First-principles data

crystal; symmetry; system; functional; result
Co4Hf3Si6Zr3; Amm2; ruthenium dopant on a cobalt site (site 2 of 2), 1 out of 12; r2SCAN meta-GGA; near-Fermi-level density of states (DOS, window half-width ≈ 0.4 eV) 0.689 states/eV per atom
NSi3Zr5; P6_3/mcm; niobium dopant on a zirconium site (8-fold site), 1 out of 20; DFT (PBEsol); near-Fermi-level density of states (DOS, window half-width ≈ 0.4 eV) 0.404 states/eV per atom
CoPSc; Pnma; neutral hydrogen interstitial, supercell size: 24 atoms; vdW-DF3-opt1; near-Fermi-level density of states (DOS, window half-width ≈ 0.4 eV) 0.650 states/eV per atom
AsIrZr; Imm2; neutral vacant zirconium site (16-fold site), supercell size: 24 atoms; vdW-DF-cx; near-Fermi-level density of states (DOS, window half-width ≈ 0.4 eV) 0.522 states/eV per atom
CuSc3Si2Zn3; P31m; tin dopant on a silicon site, 1 out of 6; HSE06 hybrid DFT; near-Fermi-level density of states (DOS, window half-width ≈ 0.4 eV) 0.233 states/eV per atom
Ge4Ni4Sc3; Immm; arsenic dopant on a germanium site (9-fold site), 1 out of 12; DFT (PBEsol); near-Fermi-level density of states (DOS, window half-width ≈ 0.4 eV) 0.535 states/eV per atom
B3NbSc; Cmcm; -; HISS; near-Fermi-level density of states (DOS, window half-width ≈ 0.4 eV) 0.225 states/eV per atom
AsGe3LaRh6; P-6m2; aluminum dopant on a germanium site, 1 out of 9; r²SCAN-L; near-Fermi-level density of states (DOS, window half-width ≈ 0.4 eV) 0.406 states/eV per atom
CoPtNi2SiGe; Imm2; -; r2SCAN meta-GGA; "near-Fermi-level density of states (DOS, window half-width ≈ 0.4 eV) 0.728 states/eV per atom; ΔH_mix relative to CoPtNi2Ge2 (P4mm) and CoPtNi2Si2 (P4mm) 7.073 meV atom⁻¹"
Ba3CaNi; R-3m; iron dopant on a nickel site, 1 out of 7; r2SCAN meta-GGA; "near-Fermi-level density of states (DOS, window half-width ≈ 0.4 eV) 0.819 states/eV per atom; spin polarization around the Fermi energy -0.46 %; total spin magnetic moment of the cell 1.33 Bohr magnetons; highest spin magnetic moment among all atomic sites 2.846 Bohr magnetons"
Nb5Ni9Ti; Cm; -; DFT (PBEsol); "near-Fermi-level density of states (DOS, window half-width ≈ 0.4 eV) 0.981 states/eV per atom; ΔH_mix relative to Ti2Ni3 (C2/m) and Nb2Ni3 (C2/m) 0.569 meV atom⁻¹"
As2Cu4Sr; P4_2/mnm; neutral vacant strontium site, supercell size: 28 atoms; DFT (PBEsol); near-Fermi-level density of states (DOS, window half-width ≈ 0.4 eV) 0.320 states/eV per atom
RuSi3Sr; I4mm; -; r2SCAN meta-GGA; near-Fermi-level density of states (DOS, window half-width ≈ 0.4 eV) 0.479 states/eV per atom
Al3Ru2; I4/mmm; -; vdW-DF3-opt1; near-Fermi-level density of states (DOS, window half-width ≈ 0.4 eV) 0.333 states/eV per atom
Au7CuSn8; P-3m1; neutral vacant gold site (site 2 of 4), supercell size: 48 atoms; r²SCAN+SOC; near-Fermi-level density of states (DOS, window half-width ≈ 0.4 eV) 0.346 states/eV per atom
CrCo7; Fm-3m; -; r²SCAN-L; "near-Fermi-level density of states (DOS, window half-width ≈ 0.4 eV) 1.214 states/eV per atom; spin polarization around the Fermi energy -22.54 %; highest spin magnetic moment among all atomic sites 1.834 Bohr magnetons"